Simulation summary

a collision-limit estimate on ωB97M-V//PBE0-D3(BJ) gives the gas-phase reaction Hf(NMe2)(OiPr)3 → Hf(NMe2)(OiPr)2 + OiPr (remark: not checked against measurements) a log10 of an upper bound on the high-pressure rate constant in s⁻¹ (200 °C) of -35.2, a log10 of an upper bound on the high-pressure rate constant in s⁻¹ (300 °C) of -25.6 and a log10 of an upper bound on the high-pressure rate constant in s⁻¹ (400 °C) of -18.8.
a collision-limit estimate on ωB97M-V//PBE0-D3(BJ) gives the gas-phase reaction SiF3 → SiF2 + F (remark: not checked against measurements) a log10 of an upper bound on the high-pressure rate constant in s⁻¹ (200 °C) of -28.9, a log10 of an upper bound on the high-pressure rate constant in s⁻¹ (300 °C) of -21.0 and a log10 of an upper bound on the high-pressure rate constant in s⁻¹ (400 °C) of -15.3.
a collision-limit estimate on ωB97M(2)//PBE0-D3(BJ) gives the gas-phase reaction HfCl3(SMe) → HfCl3 + SMe (remark: not checked against measurements) a log10 of an upper bound on the high-pressure rate constant in s⁻¹ (200 °C) of -23.1, a log10 of an upper bound on the high-pressure rate constant in s⁻¹ (300 °C) of -15.9 and a log10 of an upper bound on the high-pressure rate constant in s⁻¹ (400 °C) of -10.8.
a collision-limit estimate on ωB97M(2)//PBE0-D3(BJ) predicts that the gas-phase reaction [SnBr2]2 → 2 SnBr2 (remark: not checked against measurements) has a log10 of an upper bound on the high-pressure rate constant in s⁻¹ (200 °C) of 7.0, a log10 of an upper bound on the high-pressure rate constant in s⁻¹ (300 °C) of 9.1 and a log10 of an upper bound on the high-pressure rate constant in s⁻¹ (400 °C) of 10.6.
a collision-limit estimate on r²SCAN-D4//PBE0-D3(BJ) predicts that the gas-phase reaction WF2Cl4 → WFCl4 + F (remark: not checked against measurements) has a log10 of an upper bound on the high-pressure rate constant in s⁻¹ (200 °C) of -27.6, a log10 of an upper bound on the high-pressure rate constant in s⁻¹ (300 °C) of -19.6 and a log10 of an upper bound on the high-pressure rate constant in s⁻¹ (400 °C) of -14.1.
a collision-limit estimate on r²SCAN-D4//PBE0-D3(BJ) gives the gas-phase reaction P(SiH3)3 → P(SiH3)2 + SiH3 (remark: not checked against measurements) a log10 of an upper bound on the high-pressure rate constant in s⁻¹ (200 °C) of -13.1, a log10 of an upper bound on the high-pressure rate constant in s⁻¹ (300 °C) of -7.6 and a log10 of an upper bound on the high-pressure rate constant in s⁻¹ (400 °C) of -3.7.
a collision-limit estimate on r²SCAN-D4//PBE0-D3(BJ) predicts that the gas-phase reaction Hf(NMe2)3(OEt) → Hf(NMe2)3 + OEt (remark: not checked against measurements) has a log10 of an upper bound on the high-pressure rate constant in s⁻¹ (200 °C) of -33.8, a log10 of an upper bound on the high-pressure rate constant in s⁻¹ (300 °C) of -24.5 and a log10 of an upper bound on the high-pressure rate constant in s⁻¹ (400 °C) of -18.0.
a collision-limit estimate on r²SCAN-D4//PBE0-D3(BJ) predicts that the gas-phase reaction BH2(OSiMe3) → BH2 + OSiMe3 (remark: not checked against measurements) has a log10 of an upper bound on the high-pressure rate constant in s⁻¹ (200 °C) of -48.3, a log10 of an upper bound on the high-pressure rate constant in s⁻¹ (300 °C) of -36.6 and a log10 of an upper bound on the high-pressure rate constant in s⁻¹ (400 °C) of -28.4.